Computed values

crystal & space group & functional & result \\
\hline
trigonal SrCaN & #156 & r²SCAN+rVV10 & elastic tensor component C$_{11}$ 89.8 GPa; elastic tensor component C$_{12}$ 26.3 GPa; elastic tensor component C$_{13}$ 4.4 GPa; elastic tensor component C$_{33}$ 55.4 GPa; elastic tensor component C$_{44}$ 1.6 GPa; elastic tensor component C$_{14}$ 1.2 GPa \\
orthorhombic YbOsB$_{2}$ & #62 & r²SCAN & elastic tensor component C$_{44}$ 170 GPa; elastic tensor component C$_{55}$ 151 GPa; elastic tensor component C$_{66}$ 127 GPa \\
hexagonal YMnCo$_{3}$B & #191 & r²SCAN & elastic tensor component C$_{11}$ 176 GPa; elastic tensor component C$_{12}$ 142 GPa; elastic tensor component C$_{13}$ 74.2 GPa; elastic tensor component C$_{33}$ 265 GPa; elastic tensor component C$_{44}$ 79.6 GPa \\
monoclinic In$_{2}$Sn$_{3}$S$_{7}$ & #11 & r²SCAN & elastic tensor component C$_{46}$ -6.4 GPa \\
monoclinic LaPd$_{8}$P$_{2}$ & #12 & r²SCAN & elastic tensor component C$_{11}$ 198 GPa; elastic tensor component C$_{12}$ 118 GPa; elastic tensor component C$_{13}$ 135 GPa; elastic tensor component C$_{22}$ 208 GPa; elastic tensor component C$_{23}$ 115 GPa; elastic tensor component C$_{33}$ 207 GPa \\
monoclinic Y$_{4}$AsPTe$_{2}$ & #10 & r²SCAN+rVV10 & elastic tensor component C$_{44}$ 64.2 GPa; elastic tensor component C$_{55}$ 63.1 GPa; elastic tensor component C$_{66}$ 51.5 GPa; elastic tensor component C$_{15}$ -21.5 GPa; elastic tensor component C$_{25}$ 22.1 GPa; elastic tensor component C$_{35}$ 0.4 GPa \\
orthorhombic Sr$_{2}$Pd$_{2}$Ga & #71 & r²SCAN & elastic tensor component C$_{11}$ 108 GPa; elastic tensor component C$_{12}$ 46.2 GPa; elastic tensor component C$_{13}$ 37.8 GPa; elastic tensor component C$_{22}$ 83.3 GPa; elastic tensor component C$_{23}$ 25.5 GPa; elastic tensor component C$_{33}$ 79.2 GPa \\
rhombohedral AgAu$_{3}$Sn$_{3}$ & #148 & r²SCAN & elastic tensor component C$_{15}$ -5.5 GPa \\
triclinic Ta$_{3}$S$_{5}$ & #1 & r²SCAN & elastic tensor component C$_{11}$ 166 GPa; elastic tensor component C$_{12}$ 55.9 GPa; elastic tensor component C$_{13}$ 55.2 GPa; elastic tensor component C$_{22}$ 218 GPa; elastic tensor component C$_{23}$ 58.6 GPa; elastic tensor component C$_{33}$ 198 GPa \\
orthorhombic SrCuN & #62 & r²SCAN & elastic tensor component C$_{44}$ 48.6 GPa; elastic tensor component C$_{55}$ 39.9 GPa; elastic tensor component C$_{66}$ 38.5 GPa \\
trigonal Ni$_{2}$InGa$_{2}$ & #164 & r²SCAN & elastic tensor component C$_{11}$ 189 GPa; elastic tensor component C$_{12}$ 91.2 GPa; elastic tensor component C$_{13}$ 76.2 GPa; elastic tensor component C$_{33}$ 280 GPa; elastic tensor component C$_{44}$ 48.1 GPa; elastic tensor component C$_{14}$ 4.2 GPa \\
tetragonal K$_{4}$CdV$_{5}$O$_{15}$Cl & #75 & r²SCAN & elastic tensor component C$_{16}$ 2.5 GPa \\
C23H32O6 & P1 & r²SCAN+rVV10 & elastic tensor component C$_{45}$ -1.2 GPa; elastic tensor component C$_{46}$ 1.3 GPa; elastic tensor component C$_{56}$ -0.5 GPa \\
MnCrTeO6 & C2/c & r²SCAN+U & elastic tensor component C$_{44}$ 59.2 GPa; elastic tensor component C$_{55}$ 56.3 GPa; elastic tensor component C$_{66}$ 86.9 GPa; elastic tensor component C$_{15}$ -3.9 GPa; elastic tensor component C$_{25}$ 10.7 GPa; elastic tensor component C$_{35}$ 6.2 GPa \\
monoclinic In$_{2}$Rh$_{3}$O$_{8}$ & #12 & r²SCAN & elastic tensor component C$_{46}$ -3.2 GPa \\
triclinic MnF$_{3}$ & #2 & r²SCAN+U & elastic tensor component C$_{44}$ 17.2 GPa; elastic tensor component C$_{55}$ 20.5 GPa; elastic tensor component C$_{66}$ 15.2 GPa; elastic tensor component C$_{14}$ -0.5 GPa; elastic tensor component C$_{15}$ 0.6 GPa; elastic tensor component C$_{16}$ -8.5 GPa \\